Simulation summary

Crystal & Space group & Case & Theory & Result \\
\hline
Ag1 Au1 O6 P2 & Cm & - & DFT (PBE) & ρ 2.77 g/cm^3; E$_{hull}$ (compound itself excluded from the hull) 13 meV/atom; cohesive energy 4.59 eV atom⁻¹ \\
Cd1 Hg3 Sb4 & P2$_{1}$ & no spin & r2SCAN meta-GGA & ρ 8.32 g/cm^3; cohesive energy 1.58 eV atom⁻¹; DOS(E$_{F}$) 0.01 per eV per atom \\
F6 Fe1 Si1 & P$\bar{1}$ & - & r2SCAN+U & ρ 3.59 g/cm^3; E$_{hull}$ (compound itself excluded from the hull) -34 meV/atom \\
La1 N1 Ta8 & P4/nmm & - & r2SCAN meta-GGA & ρ 14.01 g/cm^3; cohesive energy 7.50 eV atom⁻¹; DOS(E$_{F}$) 0.97 per eV per atom \\
Mn1 Si1 Ti1 & P$\bar{6}$2m & - & r2SCAN meta-GGA & ρ 5.08 g/cm^3; E$_{hull}$ (compound itself excluded from the hull) -105 meV/atom; cohesive energy 4.86 eV atom⁻¹; DOS(E$_{F}$) 0.44 per eV per atom \\
Ba3 O7 Tc2 & I4/mmm & - & r2SCAN meta-GGA & ρ 6.85 g/cm^3; E$_{hull}$ (compound itself excluded from the hull) -5 meV/atom; cohesive energy 5.72 eV atom⁻¹ \\
Mo3PoTe5 & P31m & - & r2SCAN+D4 & ρ 7.82 g/cm^3; E$_{hull}$ (compound itself excluded from the hull) 107 meV/atom \\
Cl1 Mg2 P1 & R$\bar{3}$m & - & r2SCAN+rVV10 & ρ 2.40 g/cm^3; E$_{hull}$ (compound itself excluded from the hull) 114 meV/atom; cohesive energy 3.35 eV atom⁻¹ \\
Bi1 Ca1 K1 & Pnma & - & r2SCAN+rVV10 & ρ 4.29 g/cm^3; E$_{hull}$ (compound itself excluded from the hull) -62 meV/atom; cohesive energy 2.77 eV atom⁻¹ \\
Ga1 Mn1 O6 Ru1 & P4$_{2}$nm & - & r2SCAN meta-GGA & ρ 5.98 g/cm^3; E$_{hull}$ (compound itself excluded from the hull) 8 meV/atom; cohesive energy 4.91 eV atom⁻¹ \\
Ga1 La1 Zn1 & P6$_{3}$mc & - & r2SCAN meta-GGA & ρ 6.55 g/cm^3; cohesive energy 3.37 eV atom⁻¹; DOS(E$_{F}$) 0.087 per eV per atom \\
PbMg(TeO3)2 & R-3 & - & r2SCAN meta-GGA & ρ 6.22 g/cm^3; E$_{hull}$ (compound itself excluded from the hull) 249 meV/atom; cohesive energy 3.93 eV atom⁻¹ \\